{"compound": "low-density amorphous structure of InGaZnO4 at 4.75 grams per cubic centimetre", "system": "O atom (bonded to 2 In and 2 Zn; 2.73 Å from the defect) at an O vacancy (charge +2; the missing O was bonded to 1 In, 1 Ga and 1 Zn; nearest metals Zn at 1.7 Å, In at 2.3 Å, Ga at 2.3 Å, Ga at 3.3 Å and Zn at 3.5 Å)", "method": "LAK on r2SCAN geometries", "remark": "such values missed their lab check; a learned potential made the glass", "¹⁷O NMR quadrupolar coupling parameter C_Q [MHz]": 2.48}